compound, symmetry, case, functional, remark, result
BaSrTi2O6, P4mm, +1.6% biaxial strain in the (001) plane, GGA-PBEsol, doubtful, minimum first-shell distance around Ti 1.875 Å; longest Ti bond length in the first coordination shell 2.041 Å
ordered Co₃PdSi₀.₅Ge₁.₅, "P3m1, #156", -, PET-OMat-S (machine-learned potential), -, volume per atom 13 A^3/atom
Cs2 F6 Na1 Zn1, "Fm3̄m, #225", biaxially strained by +0.5% in the (111) plane, PET-OMAD-S (machine-learned potential), -, volume per atom 16 A^3/atom
Te4 Ti5, "I4/m, #87", under 0.5 GPa pressure, r2SCAN+rVV10, "doubtful: the average over energy may be far from the value at the Fermi level itself, and can even change the other way", average DOS within approximately ±0.2 eV of the Fermi level 0.716 states/eV per atom
TaAlGe, I4mm, -, MS-B86bl, -, volume per atom 16 A^3/atom
Au2 C1 Ta2, "R3̄m, #166", -, MS2, -, volume per atom 15 A^3/atom
Au3 Na1 Te4 Zr1, "P4̄2m, #111", biaxially strained by -3.6% in the (100) plane, r2SCAN+SOC, -, volume per atom 29 A^3/atom
YHfFe2CGe2, Cm, -, r²SCAN, -, average distance from the Hf site to its 2 nearest neighbors 2.408 Å